Computed values

1. TiN(001)/a-Ta2O5/TiN(001) stack, model's 8 Ta atoms bonded to five O and one N in the amorphous Ta2O5 in a stack: PBEsol on r2SCAN geometries (remark: atoms' shifts narrowly missed their lab check; one small model of the interface; the shift's zero is unsure by a few tenths of an eV) mean initial-state Ta 4f binding-energy shift (relative to the mean line 3 to 5.5 Å from the metal in the amorphous Ta2O5) -0.15 eV, lowest initial-state Ta 4f binding-energy shift (relative to the mean line 3 to 5.5 Å from the metal in the amorphous Ta2O5) -0.42 eV, highest initial-state Ta 4f binding-energy shift (relative to the mean line 3 to 5.5 Å from the metal in the amorphous Ta2O5) 0.16 eV